r²SCAN predicts that a Ga atom (bonded to 4 O; 2.65 Å from the defect) at an O vacancy (charge 0; the missing O was bonded to 1 In, 1 Ga and 2 Zn; nearest metals In at 1.7 Å, Zn at 1.9 Å, Zn at 2.1 Å, Ga at 2.6 Å and In at 3.3 Å) in amorphous InGaZnO4 (remark: such values missed their lab check; a learned potential made the glass; the sign means little, as η is near 1) has a ⁷¹Ga quadrupole coupling C_Q (eQV_zz/h) of 22.6 MHz and an electric field gradient asymmetry parameter of 0.97.